Crystal & System & Method & Remark & EB(Hf 4f7/2) (adsorbate-free surface E_vac = 0, calibrated to one experimental line) [eV] \\
\hline
fluorinated monoclinic HfO2(001) surface with 7.6 bridging F atoms per nm² & surface Hf atom (bonded to 4 O and 2 F, and to Br of the adsorbate; 0.9 Å below the adsorbate-free surface's top heavy atom) beside reacted HBr (split into Br (on Hf) and H (on O)), at a coverage of 0.95/nm² & HSE06 ΔSCF on r2SCAN+rVV10 geometries & its lab check passed, but had no case like this; one of several forms of this termination; the surface is metastable, as it has a lower form; its calibration, in a metal, may not carry over; other products may be lower; less sure for a transition metal in a compound & 23.07 \\